At the rev-vdW-DF2 level, a lone Mo adatom on Ti-terminated TiN(111) with nothing else adsorbed (remark: the program warned about an electronic state) shows a distance to the closest Ti atom at the energetically most favorable site of 2.47 angstrom, a height above the topmost atom of the clean surface at the most stable adsorption site of 1.85 angstrom, a Bader charge at the most stable site of -0.78 e and a size of the adatom's Hirshfeld spin moment at its lowest-energy binding site of 0.26 μB. According to DFT-PBEsol, a single N adatom on the Ti(0001) surface (remark: the program warned about an electronic state) has a shortest distance to an Ti atom at the transition state of the lowest-barrier hop of 1.91 angstrom, a saddle-point height over the outermost atom of the clean surface, lowest-energy hopping path of 0.84 angstrom and an adatom spin moment magnitude (Hirshfeld) at the lowest-barrier hopping saddle point of 0.00 μB.